{"compound": "tetragonal Al3 Mg1 Pt4 Y2", "space_group": "P-4m2, tetragonal", "method": "r2SCAN", "density of states at the Fermi energy [per eV per atom]": 0.47}
{"compound": "orthorhombic Ge3 La2 Rh4", "space_group": "Cmce, orthorhombic", "method": "r2SCAN", "density of states at the Fermi energy [per eV per atom]": 0.42}
{"compound": "orthorhombic Ga3 Ge2 Y3", "space_group": "Cmcm, orthorhombic", "method": "r2SCAN", "density of states at the Fermi energy [per eV per atom]": 0.40}
{"compound": "tetragonal Ga1 Ni4 Si3 Y2", "space_group": "P-4m2, tetragonal", "method": "r2SCAN", "density of states at the Fermi energy [per eV per atom]": 0.54}
{"compound": "monoclinic Al2 Ni8 Sb1", "space_group": "C2/m, monoclinic", "method": "r2SCAN", "density of states at the Fermi energy [per eV per atom]": 0.79}
{"compound": "tetragonal Bi2 Cd1 U1", "space_group": "P4/mmm, tetragonal", "method": "r²SCAN+rVV10", "density of states at the Fermi energy [per eV per atom]": 0.79}
{"compound": "orthorhombic Mo1 O4 Sr2", "space_group": "Immm, orthorhombic", "method": "r²SCAN+U", "density of states at the Fermi energy [per eV per atom]": 0.096}
{"compound": "SrPd4Sn2", "space_group": "P42/mnm", "method": "r2SCAN", "density of states at the Fermi energy [per eV per atom]": 0.56}
{"compound": "Mg2Au3Al5", "space_group": "Cmc21", "method": "r2SCAN", "density of states at the Fermi energy [per eV per atom]": 0.25}
{"compound": "zeta-Cu10Sn3", "space_group": "P63/m, hexagonal", "method": "r2SCAN", "density of states at the Fermi energy [per eV per atom]": 0.22}
{"compound": "cubic Ga1 Ni1 Sc2", "space_group": "Fm-3m, cubic", "method": "r2SCAN", "density of states at the Fermi energy [per eV per atom]": 0.57}
{"compound": "orthorhombic Ga5 Mg2 Pt3", "space_group": "Cmc21, orthorhombic", "method": "r2SCAN", "density of states at the Fermi energy [per eV per atom]": 0.43}